{"compound": "cubic Ir3 V1", "space_group": "Pm3̄m, no. 221", "system": "+3% [001] uniaxial strain", "method": "r2SCAN", "remark": "doubtful", "energy relative to the unstrained structure [meV atom⁻¹]": 15.93}
{"compound": "tetragonal Cu1 Rh3", "space_group": "I4/mmm, no. 139", "system": "cell parameters taken from IrRh₃", "method": "HSE06", "density of states within about 0.2 eV of the Fermi energy [states/eV per atom]": 0.707, "Fermi-surface average of vF [10⁵ m/s]": 4.996}
{"compound": "hexagonal As1 Ca2 Cu2 Sb1", "space_group": "P6̄m2, no. 187", "system": "+1.2% (101̄0) biaxial strain", "method": "MS-PBEl", "density of states within about 0.2 eV of the Fermi energy [states/eV per atom]": 0.185, "energy relative to the unstrained structure [meV atom⁻¹]": 1.135, "mean biaxial stress (tension positive) [GPa]": 1.254}
{"compound": "orthorhombic Cu6 Mo1 S4 Se4 Sn1", "space_group": "Imm2, no. 44", "method": "PET-MAD-S 1.6 (machine-learned potential)", "volume [Å³/atom]": 21.0}